DFT results

* amorphous GaZnO_x (Ga/Zn = 1/1), O atom (bonded to 2 Ga and 1 Zn; 3.21 Å from the defect) at interstitial H (charge -1; as H on metal; nearest metals Zn at 1.6 Å, Zn at 1.8 Å, Ga at 2.8 Å, Zn at 2.9 Å and Zn at 2.9 Å): r2SCAN (remark: not checked against measurements; a learned potential made the glass; usually not the lowest form at this charge; without the cell's charged background, about 0.2 eV higher per unit of positive charge; with the core hole its sign may differ) initial-state O 1s binding-energy shift (relative to its element's mean in the defect-free film) -0.86 eV, initial-state O 1s binding-energy shift (relative to the same atom without the defect) -0.02 eV
* amorphous GaZnO_x (Ga/Zn = 5/1), O atom (neighbours Ga at 1.84 Å (which has 4 O), Ga at 1.92 Å (4 O), Ga at 1.93 Å (4 O); 2.0 Å from the defect) at an O vacancy holding one H (charge +1; as H on metal; the missing O was bonded to 3 Ga; nearest metals Ga at 1.9 Å, Ga at 2.0 Å, Ga at 2.3 Å, Ga at 3.4 Å and Ga at 3.4 Å): r2SCAN (remark: not checked against measurements; a learned potential made the glass; without the cell's charged background, about 0.2 eV higher per unit of positive charge; with the core hole its sign may differ) initial-state O 1s binding-energy shift (relative to its element's mean in the defect-free film) 0.61 eV, initial-state O 1s binding-energy shift (relative to the same atom without the defect) 0.84 eV
* amorphous Ga-Zn oxide (Ga:Zn = 2:1), O atom (bonded to 2 Ga and 1 Zn; 3.64 Å from the defect) (the lower in shift of 2 such) at interstitial H (charge -1; as H on metal; nearest metals Zn at 1.6 Å, Ga at 1.9 Å, Ga at 2.9 Å, Ga at 2.9 Å and Ga at 3.0 Å): r2SCAN (remark: not checked against measurements; a learned potential made the glass; usually not the lowest form at this charge; without the cell's charged background, about 0.2 eV higher per unit of positive charge; with the core hole its sign may differ) initial-state O 1s binding-energy shift (relative to its element's mean in the defect-free film) -0.62 eV, initial-state O 1s binding-energy shift (relative to the same atom without the defect) -0.05 eV
* amorphous InGaO_x (In/Ga = 1/5), O atom (bonded to 1 In and 2 Ga; 3.20 Å from the defect) at interstitial H (charge +1; as a hydroxyl; nearest metals Ga at 2.4 Å, Ga at 2.5 Å, Ga at 2.9 Å, In at 3.0 Å and Ga at 3.1 Å): r2SCAN (remark: not checked against measurements; a learned potential made the glass; includes a lasting rearrangement of the glass; without the cell's charged background, about 0.2 eV higher per unit of positive charge; with the core hole its sign may differ) initial-state O 1s binding-energy shift (relative to its element's mean in the defect-free film) -0.16 eV, initial-state O 1s binding-energy shift (relative to the same atom without the defect) 0.06 eV
* amorphous In-Zn oxide (In:Zn = 1:2), O atom (bonded to 4 In; 2.53 Å from the defect) at an O vacancy holding two H (charge 0; as two H on metals; the missing O was bonded to 1 In and 3 Zn; nearest metals Zn at 1.8 Å, In at 1.8 Å, Zn at 2.2 Å, Zn at 2.7 Å and In at 3.2 Å): r2SCAN (remark: not checked against measurements; a learned potential made the glass; with the core hole its sign may differ) initial-state O 1s binding-energy shift (relative to its element's mean in the defect-free film) -0.13 eV, initial-state O 1s binding-energy shift (relative to the same atom without the defect) -0.35 eV
* amorphous In-Ga-Zn oxide (In:Ga:Zn = 1:3:6), O atom (bonded to 2 Ga and 2 Zn; to 1 Ga and 2 Zn without the defect; 3.80 Å from the defect) at an O vacancy with one H 3.6 Å away (charge -1; as H on metal; the missing O was bonded to 4 Zn; the metals nearest to the vacant site are Zn at 1.6 Å, In at 1.6 Å, Zn at 1.9 Å, Zn at 3.3 Å and Zn at 3.5 Å): r2SCAN (remark: not checked against measurements; a learned potential made the glass; metals trap two of the electrons, and in HSE06 such forms are almost never as stable as charge +1; without the cell's charged background, about 0.2 eV higher per unit of positive charge; with the core hole its sign may differ) initial-state O 1s binding-energy shift (relative to its element's mean in the defect-free film) -0.29 eV, initial-state O 1s binding-energy shift (relative to the same atom without the defect) -0.20 eV
* amorphous In-Zn oxide (In:Zn = 5:1), O atom (neighbours In at 2.09 Å (which has 5 O), In at 2.21 Å (5 O), In at 2.25 Å (5 O), In at 2.29 Å (6 O); 2.47 Å from the defect) at an O vacancy with one H 3.4 Å away (charge -1; as H on metal; the missing O was bonded to 3 In and 1 Zn; the metals nearest to the vacant site are In at 1.7 Å, In at 2.0 Å, In at 2.4 Å, In at 2.5 Å and Zn at 3.7 Å): r2SCAN (remark: not checked against measurements; a learned potential made the glass; the structure isn't a minimum in HSE06; it may ionize in a larger cell; metals trap two of the electrons, and in HSE06 such forms are almost never as stable as charge +1; without the cell's charged background, about 0.2 eV higher per unit of positive charge; with the core hole its sign may differ) initial-state O 1s binding-energy shift (relative to its element's mean in the defect-free film) 0.22 eV, initial-state O 1s binding-energy shift (relative to the same atom without the defect) 0.58 eV
* amorphous indium gallium zinc oxide with an atomic ratio of In:Ga:Zn = 3:2:1, O atom (bonded to 2 In and 1 Zn; to 3 In and 1 Zn without the defect; 3.96 Å from the defect) at an O vacancy holding one H (charge -1; as H on metal; the missing O was bonded to 2 In and 1 Ga; nearest metals Ga at 1.9 Å, In at 2.3 Å, In at 2.3 Å, In at 3.3 Å and In at 3.5 Å): r2SCAN (remark: not checked against measurements; a learned potential made the glass; it may ionize in a larger cell; metals trap two of the electrons, and in HSE06 such forms are almost never as stable as charge +1; without the cell's charged background, about 0.2 eV higher per unit of positive charge; with the core hole its sign may differ) initial-state O 1s binding-energy shift (relative to its element's mean in the defect-free film) -0.25 eV, initial-state O 1s binding-energy shift (relative to the same atom without the defect) -0.37 eV